Calculated properties

Within GGA-PBEsol, Mo4VSi10 [#139] (ε_[001] = -1.6%, uniaxial) is found to have a mean lateral strain ε_lat of 0.307 %.

Zn2AuMg [#225] was studied in PET-OMat-S (machine-learned potential), where its min. optical phonon freq. at Γ (imag. as negative) equals 99.35 1/cm.